Calculated properties

At the detailed balance with unit sticking on rev-vdW-DF2 level, CHCCHO(ads) on Co(0001) (remark: this method missed its lab check on binding energies) shows a log10(kd/s⁻¹) for desorption at 200 °C of -17.0, a log10(kd/s⁻¹) for desorption at 300 °C of -10.7 and a log10(kd/s⁻¹) for desorption at 400 °C of -6.4.